a collision-limit estimate on CCSD(T)//PBE0-D3(BJ) gives the gas-phase reaction Zr(SiMe3)(OMe)3 → Zr(OMe)3 + SiMe3 (remark: not checked against measurements) an upper-limit estimate of log10(k_∞ / s⁻¹) at T = 200 °C of -8.4, an upper-limit estimate of log10(k_∞ / s⁻¹) at T = 300 °C of -3.6 and an upper-limit estimate of log10(k_∞ / s⁻¹) at T = 400 °C of -0.2.
PBEsol on HSE06 geometries gives Mn on the Ga site in ZnGaInO4 (space group P2/m, #10) (Ga and Zn ordered in rows, charge 0, spin 2, about Cs symmetry, nucleus: In with 6 O at 2.15 to 2.27 Å, 3.66 Å from the atom with the most spin) a NQCC of ¹¹⁵In of 210 MHz and a Voronoi spin population of the atom of 0.004 electrons.
r2SCAN-D4//rev-vdW-DF2 predicts that solid Al(C5H7O3)3 (C5H7O3 has SMILES COC(=O)C=C(C)[O-]) (2 formula units per primitive cell of the P-1 molecular crystal) (remark: the same calculation in rev-vdW-DF2 missed its lab check on differences between like compounds; melting and decomposition are ignored; this method overstates metal-organics' vapor pressures, on average over tenfold; a very soft mode may overstate the entropy and pressure) has a log10 VP (Pa, 25 °C) of -1.9, a log10 VP (Pa, 75 °C) of 1.4, a log10 VP (Pa, 125 °C) of 3.8, a log10 VP (Pa, 175 °C) of 5.6 and a T_sub at a vapor pressure of 1 Torr of 363 K.
r2SCAN with a full core hole gives an O atom (neighbours Zn at 1.94 Å (which has 5 O), In at 2.12 Å (5 O), In at 2.31 Å (6 O), In at 2.33 Å (6 O)) in amorphous 3:1:2 indium-gallium-zinc oxide (undefected host, quenched structure no. 1, broadening width 1 eV, energies corrected to reproduce the experimental peak in ZnO) (remark: not checked against measurements; a learned potential made the glass) an O K-edge σ_abs at peak 1 of 2 of 1.08 Mb and a peak absorption cross section at the oxygen K edge (2nd peak out of 2) of 0.82 Mb.
r2SCAN predicts that N on the S site next to C on the S site in molybdenite (MoS2) (space group P63/mmc, #194) (2H stacking, cell parameters taken from experiment, defect charge -1) (remark: such values missed their lab check, which had only other elements) has a mean initial-state Mo 3d binding energy shift of 3 atoms at 1.9 Å from the defect centre, relative to the pristine crystal of -0.58 eV and a mean initial-state S 2p binding energy shift of 11 atoms at 3.5 Å from the defect centre, relative to the pristine crystal of -0.48 eV.
HSE06 on r2SCAN geometries gives an O atom (bonded to 1 In, 1 Ga and 2 Zn; 3.07 Å from the defect) at interstitial H (charge -1; as H on metal; nearest metals Ga at 1.6 Å, Ga at 2.3 Å, Zn at 2.6 Å, Zn at 3.1 Å and Zn at 3.3 Å) in amorphous 1:3:6 indium-gallium-zinc oxide (remark: such values missed their lab check; a learned potential made the glass; usually not the lowest form at this charge; the sign means little, as η is near 1) an oxygen-17 quadrupolar coupling C_Q of -2.77 MHz.
r2SCAN+rVV10 predicts that Ca-alloyed SrTiO3 perovskite with 4 Ca on the Sr sublattice per 8 formula units (one quasi-random cell, (001) film at +2% biaxial strain, space group Pm) (remark: not checked against measurements; for one orientation of the dopants) has an effective CN of Ca atoms of 7.9, a maximum deviation of calcium from its ideal crystallographic position of 0.55 Å, a mean distance between titanium and its coordinating neighbours of 1.930 Å, a shortest Ti bond length of 1.809 Å, an effective CN of Ti atoms of 5.2 and a maximum deviation of titanium from its ideal crystallographic position of 0.25 Å.
r2SCAN + Kubo-Greenwood on PBEsol geometries predicts that Al3Ta (amorphous) (static configuration from a melt quench) (remark: this method missed its lab check on glasses; a learned potential made the glass) has a residual resistivity of 174 uOhm cm.
r2SCAN-D4//ωB97X-D3(BJ) predicts that the gas-phase dissociative electron attachment e⁻ + dmbd → CH3C(CH2)C(CH2)2 + H⁻ (parent molecule: 2,3-dimethyl-1,3-butadiene) (remark: not checked against measurements) has a thermodynamic threshold (T = 0 K) of 2.92 eV.
rev-vdW-DF2 predicts that the surface reaction Al(CH3)I_ads → AlI_ads + CH3_ads on Al3Ti(110), Al termination (remark: this method puts whole depositions too far uphill) has a reaction energy relative to isolated adsorbed species, without coadsorbate interactions of 0.51 eV.
ωB97M-V/C-PCM//B3LYP-D4 with no outer waters and a literature proton hydration energy gives [WO2(C2O4)(OH)(H2O)]⁻ = [WO2(C2O4)(OH)2]²⁻ + H⁺ (aqueous) (ligand, in any protonation state: oxalate) (remark: the same calculation in ωB97M-V/SMD missed its lab check) a −log K_a at 25 °C of 4.5.
harmonic transition-state theory on rev-vdW-DF2 predicts that the reaction CH3NHCH* → CH3NHC* + H* on Rh(111) (remark: this method missed its lab check on barriers) has a log10(k_f/s⁻¹) at 200 °C of 9.8, a log10(k_f/s⁻¹) at 300 °C of 10.6, a log10(k_f/s⁻¹) at 400 °C of 11.1 and a log10 of the reverse rate constant in s⁻¹ at 300 °C, per site at unit coverages of 3.9.
ωB97M(2)//PBE0-D3(BJ) predicts that the gas-phase reaction cyclo[CH(SiI3)CHCHCHCH] → Cp + SiI3 (remark: not checked against measurements) has a reaction enthalpy at 298 K of 294.6 kJ/mol.
transition-state theory on rev-vdW-DF2//r2SCAN+rVV10 (no better than guessing on published processes) predicts that the initial uptake of bis(cyclopentadienyl)cobalt with no inhibitor on clean Cu(111) vs. amorphous SiO2 with 4.1 OH/nm² (precursor pressure at the surface 10 Pa) (remark: this method missed its lab check on sticking probabilities; first steps on ideal surfaces, not a film's selectivity; one patch of a glass that a learned potential made; the slab has a lower form; this approach missed its lab check on selectivity; uptake on Cu(111) may be too high) has a log10 of the ratio of the uptake rate on Cu(111) to that on SiO2 at 150 °C of 6.7, a log10 of the ratio of the uptake rate on Cu(111) to that on SiO2 at 250 °C of 4.2 and a log10 of the ratio of the uptake rate on Cu(111) to that on SiO2 at 350 °C of 2.6.
rev-vdW-DF2//r2SCAN+rVV10 gives the etch step *Ga + *AsH2 + HCl(g) → *Ga-Cl + AsH3(g) (HCl turning AsH2 into AsH3; once the site has reacted with 1 HCl) on GaAs(110), with one OH on each top Ga and one H on each top As (1.35 nm² surface cell) (remark: not checked against measurements; a barrierless path may exist; a higher saddle may lie on the way; a lower path may exist; a surface atom is also pulled from its site; the saddle covers only a later part of the step; the surface is metastable, as it has a lower form) an energy of the TS referenced to the separated reactants of 0.13 eV.
rev-vdW-DF2 gives Co(CH3C(O)CHC(CH2)O)(acac)2 adsorbed on Al/Co-terminated CoAl(110) (acac: acetylacetonate) (remark: this method missed its lab check; close to its periodic image, so may depend on the cell's size) a formation energy relative to Co(s), CH4(g), H2O(g) and H2(g) of 13.17 eV.
PBEsol ΔSCF on r2SCAN+rVV10 geometries predicts that an O atom (bonded to C, and to Si of the surface; O-C 1.20 Å, O-surface Si 1.95 Å) of intact adsorbed Cr(CO)6 on pristine p(2×2)-reconstructed Si(100) with buckled dimers (θ = 0.85 nm⁻²) (remark: not checked against measurements; less sure, as electrons probably drifted into a level that the hole pulls down) has an O 1s CLS vs. C-bonded O in gas-phase Cr(CO)6 of -1.17 eV.
r2SCAN predicts that ZrO2 (space group P42/nmc, #137) (tetragonal structure, in shear on (011) along [100], other stresses relaxed) has an elastic strain energy per atom at a shear strain of 1.4% of 0.5 meV atom⁻¹, an elastic strain energy per atom at a shear strain of 2.4% of 1.3 meV atom⁻¹, an elastic strain energy per atom at a shear strain of 3% of 1.8 meV atom⁻¹, an elastic strain energy per atom at a shear strain of 3.5% of 2.3 meV atom⁻¹, an elastic strain energy per atom at a shear strain of 3.9% of 2.7 meV atom⁻¹ and an elastic strain energy per atom at a shear strain of 4.4% of 3.1 meV atom⁻¹.
ωB97X-D3(BJ) predicts that the gas-phase reaction MoH2Cp2 + HOSiH2OSiH2OH → MoH(OSiH2OSiH2OH)Cp2 + H2 (second reactant: a molecular model of a pair of neighbouring silanols; surface modeled: silica) has a first reactant's reacting Mo–H bond length of 1.67 Å, a MBO(Mo–H) for the reacting bond in the first reactant of 0.84, a Hirshfeld partial charge on the Mo atom of the first reactant of 0.35 e, a d(H–O) of the reacting bond in the second reactant of 0.97 Å and a Mayer bond index for the H-O bond that reacts in the second reactant of 0.93.
ωB97X-D3(BJ) predicts that gaseous WO2(OMe)2⁻ (doublet, anion of: dimethoxodioxotungsten) has a ZPE of 2.410 eV.
r2SCAN gives an O atom (bonded to 1 In and 2 Ga; 3.25 Å from the defect) at an O vacancy (charge +2; the missing O was bonded to 1 In and 2 Ga; nearest metals Ga at 1.7 Å, Ga at 1.9 Å, In at 2.2 Å, In at 3.2 Å and Ga at 3.5 Å) in amorphous In-Ga oxide (In:Ga = 1:2) (remark: such values missed their lab check; a learned potential made the glass) an oxygen-17 quadrupolar coupling C_Q of 6.28 MHz and an asymmetry η_Q of the quadrupole coupling tensor of 0.14.
a collision-limit estimate on CCSD(T)//PBE0-D3(BJ) gives the gas-phase reaction [InH2F]2 → 2 InH2F (remark: not checked against measurements) an upper-limit estimate of log10(k_∞ / s⁻¹) at T = 200 °C of -3.3, an upper-limit estimate of log10(k_∞ / s⁻¹) at T = 300 °C of 0.4 and an upper-limit estimate of log10(k_∞ / s⁻¹) at T = 400 °C of 3.0.
r2SCAN gives a near-interface O vacancy in a-Al2O3/β-Ga2O3(-201) (1.1 Å into the β-Ga2O3 from interface 1, total charge +1, reaction: H in the O vacancy → the vacancy + H on a nearby anion) (remark: one path at one site in one model; not checked against measurements) a forward barrier height of 1.52 eV.
transition-state theory on optB88-vdW//r2SCAN+rVV10 gives the reaction [C4H9S]* + AlCl3 → Cl* + [C4H9S]AlCl2 at a full inhibitor layer of butanethiol (bound by BuSH → C4H9S* + ½ H2; 5.7 per nm²) on bare Ru(0001) slab (supercell area 1.57 nm², p_gas = 10 Pa) (remark: not checked against measurements; from a constrained structure, not a true saddle; the separated products may be too high; the top may be a constrained point on the way into the layer; with estimated vibrations) a log₁₀ of the net reaction rate per surface site (s⁻¹) at 150 °C, side reactions ignored of -19.9, a log₁₀ of the net reaction rate per surface site (s⁻¹) at 250 °C, side reactions ignored of -16.0 and a log₁₀ of the net reaction rate per surface site (s⁻¹) at 350 °C, side reactions ignored of -13.3.
r2SCAN+rVV10 gives HfCl4 adsorbed on Si0.5Ge0.5(100)-(2×1), with one Cl on each dimer atom (coverage 0.82 per nm², intact) (remark: not checked against measurements; one random arrangement of the alloy) an electronic adsorption energy ΔE_ads, exothermic negative of -0.36 eV.
r2SCAN+rVV10 predicts that the band of the N-H stretch of NH bonded to two Si (3 modes per cell) on amorphous Si3N4 with 4.3 F and 4.3 NH per nm² (1.2 nm² cell) (remark: such values missed their lab check in r2SCAN+rVV10; one small patch, and a learned potential made the glass) has an intensity-weighted ⟨ν̃_harm⟩ of 3551 1/cm, a fundamental frequency in the Morse oscillator model of 3393 1/cm and an ω_harm (D in place of H) of 2598 1/cm.
r2SCAN on HSE06 geometries gives the N interstitial next to the N interstitial in m-HfO2 (charge -1, spin 1/2, about Ci symmetry, nucleus: O with 3 Hf at 2.03 to 2.22 Å and 1 N at 2.18 Å, 2.18 Å from the atom with the most spin, mean of 2 alike) an eQV_zz/h at the ¹⁷O nucleus of 1.66 MHz and a Voronoi spin population of the atom of -0.003 electrons.
r2SCAN-D4//ωB97X-D3(BJ) gives the Nb(CH3)Br4···Al(CH3)2Br product complex formed by gas-phase ligand exchange between NbBr5 and Al(CH3)3 (singlet state) (remark: not checked against measurements) a ΔH(298 K) relative to separated reactants of -103.5 kJ/mol.
a collision-limit estimate on ωB97M-V//PBE0-D3(BJ) predicts that the gas-phase reaction Zr(NMe2)3(SH) → Zr(NMe2)3 + SH (remark: not checked against measurements) has an upper-limit estimate of log10(k_∞ / s⁻¹) at T = 200 °C of -27.5, an upper-limit estimate of log10(k_∞ / s⁻¹) at T = 300 °C of -19.7 and an upper-limit estimate of log10(k_∞ / s⁻¹) at T = 400 °C of -14.2.
PBE0-D3(BJ)//ωB97X-D3(BJ) predicts that the homogeneous gas reaction TiCl4 + CH3 → TiCl3 + CH3Cl (abstraction route) (remark: the same calculation in ωB97M-V missed its lab check on activation energies) has a doublet TS enthalpy relative to isolated reactants (T = 298 K) of 28.0 kJ/mol.
rev-vdW-DF2 predicts that AlCl adsorbed on the Al/Ir-terminated IrAl(110) surface (remark: this method missed its lab check on binding energies) has a harmonic-oscillator adsorption free energy at 10 Pa, 200 °C of -2.12 eV, a harmonic-oscillator adsorption free energy at 10 Pa, 300 °C of -1.89 eV and a harmonic-oscillator adsorption free energy at 10 Pa, 400 °C of -1.65 eV.
r2SCAN gives an Ge atom inserted into amorphous InGaZnO4 (charge state +4, averaged over cells) (remark: not checked against measurements; a learned potential made the glass; a saddle is unconfirmed; charge or spin leaves the guest in some cells; a lower path may be missing) an energy barrier to migrate 10 Å from the most stable site of 5.25 eV.